HfTiN (Cmmm), O substituting for N (next to 4 Hf and 2 Ti), 1 in 8
functional: r2SCAN
electronic density of states near the Fermi level (within about 0.4 eV): 0.441 states/eV per atom

zinc-blende GaP (F-43m), neutral P vacancy, 32-atom cell, Ga-rich
functional: PBEsol
ΔE_f: 2.76 eV